First-principles data

| formula | space group | theory | result | experiment |
|---|---|---|---|---|
| AlI3 | Pnma | r2SCAN+rVV10 | theoretical density 4.14 g/cm³; energy above the lowest-energy combination of other phases 20 meV per atom; cohesive energy of the solid 2.74 eV/atom | AlI3 (P21/c): density = 3.98 g/cm³ (288 to 298 K), cohesive energy = 2.46 eV per atom (heats of formation) |
| LaAuBi2 | P4/nmm | r2SCAN+rVV10 | theoretical density 11.32 g/cm³; energy above the lowest-energy combination of other phases 52 meV per atom; cohesive energy of the solid 3.99 eV/atom; DOS at the Fermi level 0.32 per eV per atom | - |
| LiBaTeF | P4/nmm | r2SCAN+rVV10 | theoretical density 4.96 g/cm³; energy above the lowest-energy combination of other phases 49 meV per atom; cohesive energy of the solid 4.42 eV/atom | - |
| NaSrNi2N2 | P4/mmm | DFT-r2SCAN | theoretical density 4.37 g/cm³; energy above the lowest-energy combination of other phases 48 meV per atom; cohesive energy of the solid 3.97 eV/atom; DOS at the Fermi level 0.35 per eV per atom | - |
| PdPtS2 | P4_2/m | DFT-r2SCAN | theoretical density 8.79 g/cm³; energy above the lowest-energy combination of other phases 15 meV per atom; cohesive energy of the solid 4.41 eV/atom | - |
| Ac3AlC | Pm-3m | DFT-r2SCAN | theoretical density 7.38 g/cm³; cohesive energy of the solid 4.46 eV/atom; DOS at the Fermi level 0.499 per eV per atom | - |
| LiZrIrPt | F-43m | DFT-r2SCAN | theoretical density 12.82 g/cm³; energy above the lowest-energy combination of other phases 46 meV per atom; cohesive energy of the solid 5.82 eV/atom; DOS at the Fermi level 0.24 per eV per atom | - |
| Na2Au3Be | R-3m | DFT-r2SCAN | theoretical density 10.12 g/cm³; cohesive energy of the solid 2.98 eV/atom; DOS at the Fermi level 0.333 per eV per atom | - |
| alpha-NaSbS2 | - | DFT-r2SCAN | theoretical density 3.56 g/cm³; energy above the lowest-energy combination of other phases -58 meV per atom; cohesive energy of the solid 3.19 eV/atom | NaSbS2 (β, NaCl type, high-temperature modification, Fm-3m): density = 3.54 g/cm³ (directly measured, not X-ray density) |
| Pb2HgO2I2 | C2/m | r2SCAN+rVV10 | theoretical density 8.34 g/cm³; energy above the lowest-energy combination of other phases -36 meV per atom; cohesive energy of the solid 3.13 eV/atom | - |
| SrBiO2Cl | Cmcm | DFT-r2SCAN | theoretical density 6.03 g/cm³; energy above the lowest-energy combination of other phases -53 meV per atom; cohesive energy of the solid 4.44 eV/atom | - |
| BeCrO4 | P3_121 | DFT-r2SCAN | theoretical density 2.72 g/cm³; energy above the lowest-energy combination of other phases -13 meV per atom; cohesive energy of the solid 5.23 eV/atom | - |
| CaLaSi4 | I-4m2 | r2SCAN+rVV10 | theoretical density 3.81 g/cm³; energy above the lowest-energy combination of other phases -2 meV per atom; cohesive energy of the solid 4.87 eV/atom; DOS at the Fermi level 0.32 per eV per atom | - |
| Nb4C2PF2 | R3m | r2SCAN+rVV10 | theoretical density 6.65 g/cm³; energy above the lowest-energy combination of other phases 112 meV per atom; cohesive energy of the solid 6.74 eV/atom; DOS at the Fermi level 0.33 per eV per atom | - |
| BaAuPb2Bi | I4mm | DFT-r2SCAN | theoretical density 9.68 g/cm³; energy above the lowest-energy combination of other phases 106 meV per atom; cohesive energy of the solid 3.13 eV/atom; DOS at the Fermi level 0.41 per eV per atom | - |
| K3Ta(O2)4 | I-42m | DFT-r2SCAN | theoretical density 3.93 g/cm³; energy above the lowest-energy combination of other phases 122 meV per atom; cohesive energy of the solid 4.34 eV/atom | - |
| SrPd3B2 | P6/mmm | DFT-PBEsol | theoretical density 8.45 g/cm³; DOS at the Fermi level 0.47 per eV per atom | - |
| CuAl2SbTe2 | I-4m2 | DFT-r2SCAN | theoretical density 4.87 g/cm³; energy above the lowest-energy combination of other phases 25 meV per atom; cohesive energy of the solid 3.39 eV/atom | - |
| CaNiSb | F-43m | r2SCAN+rVV10 | theoretical density 5.68 g/cm³; energy above the lowest-energy combination of other phases 169 meV per atom; cohesive energy of the solid 3.89 eV/atom; DOS at the Fermi level 0.96 per eV per atom | - |
| PdH | P6_3/mmc | r2SCAN+rVV10 | theoretical density 10.49 g/cm³; energy above the lowest-energy combination of other phases 58 meV per atom; cohesive energy of the solid 3.45 eV/atom; DOS at the Fermi level 0.25 per eV per atom | PdH (Fm-3m): cohesive energy = 3.29 eV per atom |
| CaWO4 | P2/c | r2SCAN+rVV10 | theoretical density 6.41 g/cm³; energy above the lowest-energy combination of other phases 29 meV per atom; cohesive energy of the solid 6.55 eV/atom | CaWO4 (scheelite, I41/a): density = 6.1 g/cm³ (specific gravity) |
| Cs2NaAl3F12 | R-3m | r2SCAN+rVV10 | theoretical density 3.89 g/cm³; energy above the lowest-energy combination of other phases -28 meV per atom; cohesive energy of the solid 5.07 eV/atom | - |
| TlPbTeI | Cmc2_1 | r2SCAN+rVV10 | theoretical density 7.61 g/cm³; energy above the lowest-energy combination of other phases 32 meV per atom; cohesive energy of the solid 2.93 eV/atom | - |
| CdZnSi2O6 | P2_1/c | DFT-r2SCAN | theoretical density 4.89 g/cm³; cohesive energy of the solid 5.30 eV/atom | - |
| CaPaNi2P2 | P-3m1 | DFT-r2SCAN | theoretical density 7.23 g/cm³; cohesive energy of the solid 5.25 eV/atom; DOS at the Fermi level 0.559 per eV per atom | - |
| Li2ZrTeO6 | R3 | DFT-r2SCAN | theoretical density 5.09 g/cm³; energy above the lowest-energy combination of other phases -2 meV per atom; cohesive energy of the solid 5.12 eV/atom | - |
| Li4IrPdPt2 | P-6m2 | r2SCAN+rVV10 | theoretical density 11.15 g/cm³; energy above the lowest-energy combination of other phases 16 meV per atom; cohesive energy of the solid 4.28 eV/atom; DOS at the Fermi level 0.39 per eV per atom | - |
| Tc2BeB2 | P4/mbm | DFT-r2SCAN | theoretical density 8.01 g/cm³; cohesive energy of the solid 6.28 eV/atom; DOS at the Fermi level 0.124 per eV per atom | - |
| K2ZnBr4 | P2_1/m | r2SCAN+rVV10 | theoretical density 3.44 g/cm³; energy above the lowest-energy combination of other phases -17 meV per atom; cohesive energy of the solid 2.95 eV/atom | - |
| Pd2PtTl3 | Cmmm | DFT-r2SCAN | theoretical density 13.03 g/cm³; energy above the lowest-energy combination of other phases 0 meV per atom; cohesive energy of the solid 3.58 eV/atom; DOS at the Fermi level 0.42 per eV per atom | - |
| YSeS | P4/nmm | r2SCAN+rVV10 | theoretical density 5.24 g/cm³; energy above the lowest-energy combination of other phases 40 meV per atom; cohesive energy of the solid 5.30 eV/atom; DOS at the Fermi level 0.14 per eV per atom | - |
| elpasolite Cs2LiLaCl6 | - | r2SCAN+rVV10 | theoretical density 3.47 g/cm³; energy above the lowest-energy combination of other phases 14 meV per atom; cohesive energy of the solid 4.06 eV/atom | Cs2LiLaCl6 (elpasolite, Fm-3m): density = 3.3 g/cm³ (single crystal, Ce-doped) |